Calculated properties

Crystal, System, Method, Remark, Result
low-density amorphous InGaZnO4 (5.24 g/cm³), "O atom (bonded to 1 In, 1 Ga and 1 Zn; 2.97 Å from the defect) at an O vacancy holding two H (charge 0; as two H on metals; the missing O was bonded to 2 In and 2 Zn; nearest metals Zn at 2.1 Å, In at 2.2 Å, Zn at 2.6 Å, In at 3.2 Å and Ga at 3.4 Å)", r²SCAN, not checked against measurements; a learned potential made the glass; includes a lasting rearrangement of the glass; with the core hole its sign may differ, "O 1s binding energy shift without final-state effects, relative to the O average in the defect-free film 0.05 eV; initial-state chemical shift of the O 1s XPS binding energy from the same atom's defect-free value -0.05 eV"
amorphous In-Zn oxide (In:Zn = 5:1), "O atom (bonded to 3 In and 1 Zn; 3.04 Å from the defect) at an O vacancy (charge +2; the missing O was bonded to 1 In and 2 Zn; nearest metals In at 2.4 Å, Zn at 2.4 Å, Zn at 2.7 Å, In at 3.6 Å and In at 3.7 Å)", r²SCAN, "not checked against measurements; a learned potential made the glass; without the cell's charged background, about 0.2 eV higher per unit of positive charge; with the core hole its sign may differ", "O 1s binding energy shift without final-state effects, relative to the O average in the defect-free film 0.64 eV; initial-state chemical shift of the O 1s XPS binding energy from the same atom's defect-free value 0.62 eV"
amorphous form of Ga2O3, "O atom (bonded to 3 Ga; 2.40 Å from the defect) at an O vacancy holding two H (charge 0; as two H on metals; the missing O was bonded to 3 Ga; nearest metals Ga at 1.6 Å, Ga at 1.8 Å, Ga at 2.7 Å, Ga at 2.8 Å and Ga at 3.4 Å)", r²SCAN, not checked against measurements; a learned potential made the glass; with the core hole its sign may differ, "O 1s binding energy shift without final-state effects, relative to the O average in the defect-free film 0.67 eV; initial-state chemical shift of the O 1s XPS binding energy from the same atom's defect-free value -0.19 eV"
amorphous In-Zn oxide (In:Zn = 1:5), "O atom (neighbours Zn at 1.92 Å (which has 4 O), Zn at 1.98 Å (4 O), In at 2.18 Å (6 O), In at 2.20 Å (6 O)), defect-free, quenched sample 1", r²SCAN, not checked against measurements; a learned potential made the glass, "O 1s binding energy shift without final-state effects, relative to the O average in the defect-free film -0.22 eV"